TlSbBr6 (space group C2/m) | PET-MAD-S 1.6 (machine-learned potential) (remark: doubtful: it relaxed to a cell whose proportions differ from the given one's by over 8%; without LO-TO splitting) | highest optical phonon frequency at Γ 246 cm^-1
epsilon-dititanium nitride (space group No. 136), +1.5% uniaxial strain along [110] | r2SCAN | lowest q = 0 optical phonon frequency ν_opt (minus sign if imaginary) 76.16 cm^-1
YAlN2 (space group C2/m) | vdW-DF3-opt2 | theoretical Eg (direct) 2.099 eV
AsCa4OSb (space group No. 107) | PBEsol | Debye temperature from elastic wave velocities 361.1 K